We ran DFT-HSE06 on the Mg_{Si}–Be_{Si} center in 4H-SiC (4H polytype, charge 0, spin 1, on the hexagonal site of Si and the hexagonal site of Si, about C1 symmetry, nucleus: C with 3 Si at 1.85 to 1.87 Å and 1 Mg at 2.13 Å, with the most spin, mean of 2 alike) (remark: may be spin-contaminated) and found that its smallest-magnitude principal value of the ¹³C hyperfine tensor is -1.90 MHz, its ¹³C hyperfine tensor eigenvalue with the second-largest absolute value is -3.02 MHz, its A(¹³C) principal value (largest in magnitude) is 64.8 MHz and its core-polarization contribution to the ¹³C isotropic hyperfine coupling constant is -26.7 MHz.